Formula & Case & Method & Result \\
\hline
Ge-Si hydrolysis TS in water, GeH$_{2}$(SiH$_{3}$)-SiH$_{3}$ cluster model of SiGe & 1 further explicit water, in pure water, direct path with no adduct; at this point: Ge-O forms, Ge-Si breaks and H transfer & B3LYP-D4/C-PCM & length of the Ge–Si bond to the leaving group 3.066 Å; imaginary frequency (absolute value) 179 cm⁻¹; interatomic distance r(Ge-O) for the developing bond 2.007 Å; angle between the forming bond and the leaving-group bond 76 degrees \\
the first intermediate in the aqueous cleavage of the Ge-Si bond of Ge(OH)2-Si on an edge of a ten-atom cage cut from silicon and capped with H, as on a (100) face, with Si elsewhere (a cluster model of SiGe) by OH⁻ & 3 further explicit waters, etchant at 1 mol/L, associative path; at this point: adduct & B3LYP-D4/C-PCM & length of the Ge–Si bond to the leaving group 2.411 Å \\
the second intermediate in the aqueous cleavage of the Ge-Si bond of Ge(SiH3)(OH)F-SiH3 (a cluster model of SiGe) by OH⁻ & 3 further explicit waters, etchant at 1 mol/L, associative path; at this point: with the bond broken and a new group on the center & B3LYP-D4/C-PCM & length of the Ge–Si bond to the leaving group 4.099 Å \\
first transition state in the aqueous cleavage of the Ge-Si bond of Ge(OH)2-Si on an edge of a ten-atom cage cut from silicon and capped with H, as on a (100) face, with Si elsewhere (a cluster model of SiGe) by HF2⁻ & 3 further explicit waters, etchant at 1 mol/L, associative path; at this point: Ge-F forms & B3LYP-D4/C-PCM & length of the Ge–Si bond to the leaving group 2.394 Å; imaginary frequency (absolute value) 60 cm⁻¹; interatomic distance r(Ge-F) for the developing bond 2.686 Å; angle between the forming bond and the leaving-group bond 82 degrees \\
third transition state of Ge-Si bond oxidation in a GeH(OH)$_{2}$-SiH$_{3}$ cluster representing SiGe, by H$_{2}$SO$_{5}$ in water & 3 further explicit waters, etchant at 1 mol/L, its parts already together, multistep oxidation; at this point: Ge-O forms, O-O breaks and 3 H transfers & B3LYP-D4/C-PCM & length of the Ge–Si bond to the leaving group 3.146 Å; imaginary frequency (absolute value) 398 cm⁻¹; interatomic distance r(Ge-O) for the developing bond 2.513 Å; angle between the forming bond and the leaving-group bond 33 degrees \\
intermediate in the aqueous cleavage of the Ge-Si bond of Ge(OH)2-Si on an edge of a ten-atom cage cut from silicon and capped with H, as on a (100) face, with Si elsewhere (a cluster model of SiGe) by water & 3 further explicit waters, in pure water, direct path with no adduct; at this point: with the bond broken and a new group on the center & B3LYP-D4/C-PCM & length of the Ge–Si bond to the leaving group 3.928 Å \\
intermediate in the aqueous oxidation of the Ge-Si bond of GeH(SiH3)(OH)-SiH3 (a cluster model of SiGe) by H2O2 with NH3 & 3 further explicit waters, etchant at 1 mol/L, its parts already together, multistep oxidation; at this point: with the bond whole & B3LYP-D4/C-PCM & length of the Ge–Si bond to the leaving group 2.407 Å \\
second transition state in the aqueous cleavage of the Ge-Si bond of GeH(OH)2-SiH3 (a cluster model of SiGe) by F⁻ with NH4⁺ & 3 further explicit waters, etchant at 1 mol/L, its parts already together, associative path; at this point: Ge-Si breaks & B3LYP-D4/C-PCM & length of the Ge–Si bond to the leaving group 3.545 Å; imaginary frequency (absolute value) 84 cm⁻¹ \\
first transition state in the aqueous oxidation of the Ge-Si bond of Ge(OH)2-Si on an edge of a ten-atom cage cut from silicon and capped with H, as on a (100) face, with Si elsewhere (a cluster model of SiGe) by peracetic acid & 3 further explicit waters, etchant at 1 mol/L, multistep oxidation; at this point: Si-O forms & B3LYP-D4/C-PCM & length of the Ge–Si bond to the leaving group 2.398 Å; imaginary frequency (absolute value) 94 cm⁻¹ \\
transition state 1 of the reaction in which water, aided by NH$_{3}$, splits the Ge–Si bond of the SiGe cluster model GeH(OH)$_{2}$-SiH$_{3}$ in aqueous solution & 3 further explicit waters, etchant at 1 mol/L, associative path; at this point: Ge-O forms and H transfer & B3LYP-D4/C-PCM & length of the Ge–Si bond to the leaving group 2.390 Å; imaginary frequency (absolute value) 927 cm⁻¹; interatomic distance r(Ge-O) for the developing bond 2.196 Å; angle between the forming bond and the leaving-group bond 83 degrees \\
INT2 structure on the aqueous-phase pathway for Ge–Si scission of Ge(SiH$_{3}$)(OH)$_{2}$-SiH$_{3}$ (a molecular model of SiGe) by the OH⁻ anion & 4 further explicit waters, etchant at 1 mol/L, associative path; at this point: with the bond broken and a new group on the center & B3LYP-D4/C-PCM & length of the Ge–Si bond to the leaving group 4.209 Å \\